Computed values

Cs2Li4Br5Cl (space group I-42m)
functional: HSE06
remark: without LO-TO splitting
highest phonon wavenumber at q = 0 (without LO–TO splitting): 366 cm⁻¹

Au2AgNiIn2 (space group C2), biaxially strained by +1% in the (010) plane
functional: PBEsol
remark: without LO-TO splitting
highest phonon wavenumber at q = 0 (without LO–TO splitting): 227 cm⁻¹

RbIrS2 (space group R-3m)
functional: LDA
remark: without LO-TO splitting
highest phonon wavenumber at q = 0 (without LO–TO splitting): 355 cm⁻¹

PtCuAl2 (space group I4/mmm)
functional: PBEsol
remark: without LO-TO splitting
highest phonon wavenumber at q = 0 (without LO–TO splitting): 300 cm⁻¹

AuCu4Sb (space group F-43m)
functional: PET-OMat-S (machine-learned potential)
remark: without LO-TO splitting
highest phonon wavenumber at q = 0 (without LO–TO splitting): 292 cm⁻¹

ordered Al0.5In0.5SiS3 (space group Cm), under uniaxial strain of +2.4% in the [100] direction, other dimensions fixed
functional: MACE-MPA-0+D3(BJ) (machine-learned potential)
remark: without LO-TO splitting
highest phonon wavenumber at q = 0 (without LO–TO splitting): 502 cm⁻¹

TlPbGaH6 (space group P3m1)
functional: PET-MAD-S 1.6 (machine-learned potential)
remark: without LO-TO splitting
highest phonon wavenumber at q = 0 (without LO–TO splitting): 1538 cm⁻¹

ordered Y3Al0.5Ga0.5N (space group Fm-3m)
functional: HSE06
remark: without LO-TO splitting
highest phonon wavenumber at q = 0 (without LO–TO splitting): 440 cm⁻¹